formula  space group  functional  result
LiBiTe2  R-3m, rhombohedral  r²SCAN  maximum eigenvalue of the hole effective-mass tensor 0.882 m0; splitting between the top two valence bands at the VBM 0.46 eV; n-type Fermi surface complexity factor Nv*K* 2.4
SrIr2Ge  R-3m, rhombohedral  r²SCAN  crystallographic density Dx 10.14 g/cm3; cohesive energy per atom 5.30 eV/atom; DOS(EF) 0.72 per eV per atom